Computed values

Task: estimate the vdW-DF2 result for phosphorus at the oxygen position (5-fold site) in perovskite YTiO3 (sublattice concentration 1/24) (remark: doubtful: it includes the strain energy of another functional's geometry).
Answer: energy of substitution 6.23 eV

Task: estimate the LDA result for Y4CoGa3 [Pmm2, orthorhombic].
Answer: mean density of states in a window of roughly ±0.4 eV centred on EF 0.991 states/eV per atom

Q: What does HSE06 give for spinel CdIn2O4 [Fd-3m]?
A: The compression modulus is 148 GPa.

Q: What does r2SCAN give for arsenic at the copper position in anti-ReO3 tricopper nitride (x_As = 16.7%)?
A: The calculated energy gap between occupied and unoccupied states is 0.000 eV.

Task: estimate the MS2 result for BeAs2 (0 0 1) [P21/c, monoclinic] (11.0 Å thick layer) (remark: doubtful: it includes the strain energy of another functional's geometry).
Answer: surface energy 0.98 J/m^2

Task: estimate the r2SCAN result for Sc2In3GaN6 [C2/m, monoclinic].
Answer: lattice parameter a 10.11 Å, length of lattice vector b 4.557 Å, unit-cell edge length c 6.432 Å, mass per unit volume 6.941 g/cm3, mean distance to the closest neighbouring atom 2.212 Å and lattice angle β of the conventional cell 108.2 deg

Task: estimate the EAM (force field) result for MgNi3 [P-4m2].
Answer: compression modulus 132 GPa

Q: What does r2SCAN give for the (10-11) surface of KNbO3 (potassium metaniobate) [R-3, rhombohedral] (9.1 Å thick layer)?
A: The electron affinity χ is 1.73 eV.